With DFT (r2SCAN), we obtain for Ca3MgZn2N2As2 in Pm (on the lattice of Ca3CdZn2N2As2) an E_onset (α = 10 μm⁻¹) of 2.407 eV, a reflectance at 589 nm of 31.26 %, an optical constant n at 589 nm of 3.529, an imaginary part of the refractive index at 589 nm of 0.157, an optical constant n at 193 nm of 1.587 and an imaginary part of the refractive index at 193 nm of 1.770.